Computed values

orthorhombic Ag<sub>3</sub>PS<sub>4</sub>(010) with a rhombohedral YOF(0001) overlayer / r2SCAN+rVV10 with HSE06 band edges / valence offset (film less substrate): -1.51 eV / conduction offset (film less substrate): 2.85 eV
Co<sub>3</sub>Sr gate on a-ZrO<sub>2</sub> / r2SCAN with HSE06 band edges (remark: a learned potential made the glass; doubtful) / hole barrier: 4.34 eV
La on AlSb(001) / DFT (r2SCAN) / interface energy: -2.53 J/m²
a-BeO deposited on GaN / r2SCAN with hybrid band edges (remark: a learned potential made the glass) / hole barrier: 2.05 eV
Ca(OH)2 on ZrS2 / r2SCAN+rVV10 with HSE06 band edges / electron barrier from the lower sheet into the upper: 3.90 eV
Fm-3m Au(111) on Cmcm Pd3S(111) / r2SCAN+rVV10 / work of separation: 2.60 J/m² / shortest distance across: 2.60 Å / contact potential: 0.392 eV
fcc Cu(111)/hexagonal CdS(11-20) interface / r2SCAN+rVV10 (remark: this method failed a lab check: work of separation) / work of separation: 1.27 J/m²
β-Mg<sub>2</sub>Si(110)/hexagonal BeO(11-20) interface, coincidence cell 2 / r2SCAN+rVV10 / work of separation: 0.395 J/m² / shortest distance across: 2.30 Å / interface dipole: 0.821 eV
hexagonal SrTa<sub>4</sub>O<sub>11</sub>(10-12) covered by α-Al(100) / r2SCAN+rVV10 with HSE06 band edges (remark: this method failed a lab check: a barrier's change between two metals on one substrate) / electron barrier: 0.730 eV / hole barrier: 4.18 eV
CuNi<sub>6</sub>Ti in No. 123 / DFT (r2SCAN) / magnetic moment: 0.23 μB per atom
δ-WN / DFT (r2SCAN) / magnetic moment: 0.00 μB per atom
zinc-blende AlAs in F-43m / r2SCAN+rVV10 / magnetic moment: 0.00 μB per atom
interface between Au(111) and rutile-type SnO<sub>2</sub>(110) / r2SCAN+rVV10 / spacing: 1.96 Å
In<sub>0.625</sub>Al<sub>0.375</sub>As<sub>0.9375</sub>Sb<sub>0.0625</sub>/InGaAs (62.5% In) heterostructure (substrate: InP(110)) / HSE06 + SOC / electron barrier from the first layer into the second: -0.407 eV / hole barrier from the first layer into the second: -0.0807 eV / calculated first layer's gap: 1.04 eV / calculated second layer's gap: 0.553 eV
P63/mmc MoS2(0001) on P4/nmm BiOBr(001) / r2SCAN+rVV10 with HSE06 band edges / valence offset (film less substrate): 1.94 eV / conduction offset (film less substrate): 0.595 eV
TiO<sub>2</sub>(110) (P4<sub>2</sub>/mnm)/ε-GaSe(0001) interface / r2SCAN+rVV10 / work of separation: 0.276 J/m² / shortest distance across: 3.02 Å / interface dipole: 0.359 eV
cubic PbSe(110)/rhombohedral Sr<sub>3</sub>P<sub>2</sub>O<sub>8</sub>(01-12) interface / r2SCAN+rVV10 / work of separation: 0.473 J/m² / shortest distance across: 2.60 Å / interface dipole: 0.978 eV
orthorhombic Sb<sub>2</sub>S<sub>3</sub>(100)/rhombohedral LaAlO<sub>3</sub>(10-14) interface / r2SCAN+rVV10 / work of separation: 0.667 J/m² / shortest distance across: 2.29 Å / interface dipole: 0.155 eV
P63/mmc Sc2O2S(0001) on I-42d AgInTe2(110) / r2SCAN+rVV10 with HSE06 band edges / valence offset (film less substrate): -1.13 eV / conduction offset (film less substrate): 1.32 eV
F-43m ScPdSb(100) on Fm-3m Xe(100), fit 4 / r2SCAN+rVV10 / work of separation: 0.326 J/m² / shortest distance across: 3.11 Å / interface dipole: 1.11 eV
Fd-3m ZnGa2O4(111) on Pnna BiTaO4(010) / r2SCAN+rVV10 with HSE06 band edges / valence offset (film less substrate): -0.263 eV / conduction offset (film less substrate): -0.0576 eV
F-43m SiC(110) on Fm-3m SrO(100) / r2SCAN+rVV10 / work of separation: 0.977 J/m² / shortest distance across: 1.65 Å / interface dipole: 2.06 eV
trigonal PtSe<sub>2</sub>(0001)/hexagonal C(0001) interface, coincidence cell 2 / r2SCAN+rVV10 / work of separation: 0.335 J/m² / shortest distance across: 3.46 Å / contact potential: 0.646 eV
Cu3GeTe4 in I-42m, (111) surface / r2SCAN+rVV10 / surface energy: 0.60 J/m²
Ga<sub>2</sub>Mo<sub>2</sub>C in No. 194 / DFT (r2SCAN) / density: 7.89 g/cm³ / energy above competing phases: 22 meV/atom / cohesive energy: 5.06 eV/atom / states at Fermi level: 0.35 per eV per atom
cubic FeCo(110)/orthorhombic Ag<sub>2</sub>SO<sub>4</sub>(011) interface / r2SCAN+rVV10 / shortest distance across: 2.01 Å / interface dipole: 0.200 eV
bilayer with WSTe on top of WSSe / r2SCAN+rVV10 with HSE06 band edges / electron barrier from the lower sheet into the upper: 0.322 eV
cubic GaN(110)/cubic AlP(110) interface / r2SCAN+rVV10 / work of separation: 2.01 J/m² / shortest distance across: 1.77 Å / interface dipole: -0.321 eV
monoclinic Nb<sub>2</sub>O<sub>5</sub>(100) with an orthorhombic Ca<sub>2</sub>SiO<sub>4</sub>(010) overlayer / r2SCAN+rVV10 with HSE06 band edges / valence offset (film less substrate): 0.616 eV / conduction offset (film less substrate): 2.44 eV
D88 Ti<sub>5</sub>Si<sub>3</sub>(10-10)/trigonal BaSb<sub>2</sub>O<sub>6</sub>(10-11) interface / r2SCAN+rVV10 (remark: this method failed a lab check: work of separation) / work of separation: 4.19 J/m²
cubic TiN(100)/orthorhombic RuAs<sub>2</sub>(010) interface, coincidence cell 3 / r2SCAN+rVV10 / shortest distance across: 2.63 Å / interface dipole: -2.02 eV
α-Al(100)/trirutile ZnSb<sub>2</sub>O<sub>6</sub>(100) interface / r2SCAN+rVV10 / shortest distance across: 1.76 Å / interface dipole: -1.41 eV